Computed values

Formula, Symmetry, Functional, Theoretical band gap [eV]
Ag2HgSe4Si, I-42m, DD-r2SCANH with spin-orbit coupling, 0.90